Calculated properties

SrNb2Se4 in P212121 / the study of doping limits (r2SCAN+rVV10, against HSE06's band edges) / Fermi-level limit for hole doping, measured upward from the top of the valence band: -1.31 eV / n-type doping limit below the conduction band minimum: 1.08 eV
(01-12) Li12Ge2S5 surface in R-3m / DFT-r2SCAN / surface energy γ: 0.49 J m⁻²
K19BaO(CN2)8F3 in C2, (20-1) surface / r2SCAN+rVV10 / surface energy γ: 0.42 J m⁻²
Bi2Sc3SbO12 in P-1 / G0W0 from r2SCAN / calculated E_g^QP (G₀W₀): 2.84 eV
ScTi2O5 in Cc / r2SCAN+U / mass density: 4.07 g/cc / formation energy ΔE_cp relative to the most competing phases: 18 meV/atom
ErHfN2 in I41/amd / DFT-r2SCAN / enthalpy of formation: -2.00 eV per atom
CdBe4Te5 in Imm2 / r2SCAN+rVV10 / magnetic moment per atom: 0.00 μB/atom
(110) RbAg7Bi8F32 surface in P4/mmm / DFT-r2SCAN / surface energy γ: 0.67 J m⁻²
MgBeTe2 in Pna21 / r2SCAN+rVV10 / mass density: 4.35 g/cc / formation energy ΔE_cp relative to the most competing phases: 36 meV/atom / atomisation energy per atom: 3.37 eV per atom
Ba31TmO31N in C2/m / r2SCAN0 / mean atomic volume: 20.8 Å^3/atom
Cd(OH)Cl in P-3m1 / HSE06+D3 / calculated energy gap: 3.50 eV
Sr8GeSi7P16 in I-4 / DFT-r2SCAN / enthalpy of formation: -0.81 eV per atom
MgBeS2 in I-42d / G0W0 from r2SCAN / calculated E_g^QP (G₀W₀): 5.09 eV
Ca2IrAs in Amm2 / r2SCAN+rVV10 / B_0: 63 GPa
Sc2AlN3 in C2/m, neutral N vacancy, N-rich / DFT-r2SCAN / formation energy E_f: 3.65 eV
Pd2SiSe4 in I4/m, (100) surface, slab: large / the study of adsorption in HSE06+D4 (starting from r2SCAN's structures) / ΔE_ads(CO) at the HSE06-D4 level: -1.52 eV
DyIn3O6 in Pcca / the study of doping limits (r2SCAN, against HSE06's band edges) / Fermi-level limit for hole doping, measured upward from the top of the valence band: 1.01 eV
IrBi2 in P31m / DFT-r2SCAN / B_0: 43 GPa
CaHf2SnS6 in C2/m / r2SCAN+rVV10 / mean atomic volume: 24.5 Å^3/atom
InAl3Te6 in P1 / r2SCAN+rVV10 / mass density: 4.86 g/cc / atomisation energy per atom: 3.39 eV per atom
Zr3SnO8 in Cmm2 / DFT-r2SCAN / mean atomic volume: 11.4 Å^3/atom
BaBiCl5 in C2/c, no spin / HSEsol / enthalpy of formation: -1.74 eV per atom
Tl15Sr16AuBr32Cl16 in P2 / DFT-r2SCAN / mean atomic volume: 34.3 Å^3/atom
CaLaAgHgO4 in P2/m / DFT-r2SCAN / elastic shear modulus: 22 GPa / elastic modulus: 61 GPa
(11-20) MgZnO2 surface in P3m1 / DFT-r2SCAN / ionization energy: 5.83 eV
MgFe2O4 in P4122 / DFT-HSE06 / calculated smallest valence-to-conduction band separation at the same k-point: 3.56 eV
Rb3NbTeS3 in Pnma / r2SCAN+rVV10 / enthalpy of formation: -1.35 eV per atom
Ni2In2O7 in Imma / DFT-r2SCAN / elastic shear modulus: 118 GPa / elastic modulus: 300 GPa
InAsO4 in Pbcn / G0W0 from r2SCAN / calculated E_g^QP (G₀W₀): 4.20 eV
CaNi5Pt42 in P-3m1 / DFT-r2SCAN / magnetic moment per atom: 0.33 μB/atom
Ta3S2 in Aem2 / DFT-r2SCAN / enthalpy of formation: -0.88 eV per atom
Zn26PtO27 in I4/mmm, (100) surface / DFT-r2SCAN / surface energy γ: 1.00 J m⁻²